Computed values

* Mo3 S8 W1 [Pmm2]: LDA hole mass (harmonic mean over directions) 0.670 m_e
* CuGe3Te4 [Cmmm], +0.8% uniaxial strain along [001]: LDA volume 23.7 Å³/atom
* Mo1 Se8 W3 [P6̄m2], -3% biaxial strain in the (0001) plane: LAK hole mass (harmonic mean over directions) 0.610 m_e
* Ag1 Co1 [P6̄m2], spins alternating (10-11) planes: PBEsol density of states within about 0.4 eV of the Fermi level 1.542 states/eV per atom, largest spin moment on one atom 1.498 μB, energy relative to the ferromagnetic start 186.2 meV per Co atom
* Ge1 O8 Si3 [P312], P312 order with 50% unlike pairs: r2SCAN volume 16.1 Å³/atom
* Pb3C2Ge [P3m1], +1.5% biaxial strain in the (0001) plane, other dimensions held: PBE mean distance to the nearest neighbour 2.413 Å, shortest distance from C to its first shell of neighbours 2.302 Å, longest distance from C to its first shell of neighbours 2.443 Å
* YNb3C3 [P-6m2], +3% biaxial strain in the (0001) plane: PET-OMAD-S (machine-learned potential) (remark: doubtful: it relaxed to a cell whose proportions differ from the given one's by over 8%) volume 15.8 Å³/atom
* Ba2 O9 Sr1 Ti3 [Cmmm], at 20 GPa: PBEsol calculated smallest direct gap 2.007 eV